Computed values

At the r2SCAN level, Pt4AgPdSi2 (space group Cm) shows a DOS near EF (about ±0.2 eV) of 0.339 states/eV per atom. At the r2SCAN level, Sc2Pd3Ag (space group P4mm) (under biaxial strain of -2% in the (001) plane) shows a DOS near EF (about ±0.2 eV) of 0.569 states/eV per atom, a strain-induced change in total energy of 6.740 meV atom⁻¹ and an average in-plane stress (tensile positive) of -2.927 GPa. According to PBEsol, Bi2RuAlO6 (space group R-3) (+1.5% biaxial strain in the (0001) plane, other dimensions held) has a DOS near EF (about ±0.2 eV) of 0.454 states/eV per atom, a near-EF spin polarization of -89.26 %, a largest single-site spin moment (m_max) of 0.731 Bohr magnetons, a strain-induced change in total energy of 6.784 meV atom⁻¹ and an average in-plane stress (tensile positive) of 6.526 GPa. According to PBEsol, Rh3Ni3Cu (space group Cm) (lattice parameters set to Co3Ni3Cu values) has a DOS near EF (about ±0.2 eV) of 1.525 states/eV per atom. At the HSE06 level, BaSrMg2In6 (space group C222) (-4.5% biaxial strain in the (001) plane) shows a DOS near EF (about ±0.2 eV) of 0.286 states/eV per atom, a strain-induced change in total energy of 35.85 meV atom⁻¹ and an average in-plane stress (tensile positive) of -4.692 GPa. At the SCAN+rVV10 level, CaAu5 (space group P6/mmm) (remark: doubtful) shows a DOS near EF (about ±0.2 eV) of 0.311 states/eV per atom. At the TASK level, InGaAs2 (space group Cmmm) shows a DOS near EF (about ±0.2 eV) of 0.453 states/eV per atom. According to PBEsol, Ru6CoAu (space group Pm-3) has a DOS near EF (about ±0.2 eV) of 1.313 states/eV per atom, a near-EF spin polarization of 9.60 % and a largest single-site spin moment (m_max) of 1.288 Bohr magnetons.